At the ωB97M-V on a saddle from the learned potential OrbMol-v2 level, the gas-phase protolysis WH2Cp2 + PH3 → WH(PH2)Cp2 + H2 (remark: not checked against measurements; DFT didn't confirm this saddle) shows a zero-point-exclusive TS energy relative to the reactants at infinite separation (S = 0 path, elementary step 1 of 2) of 371.9 kJ mol⁻¹ and a zero-point-exclusive TS energy relative to the reactants at infinite separation (S = 0 path, elementary step 2 of 2) of 431.0 kJ mol⁻¹.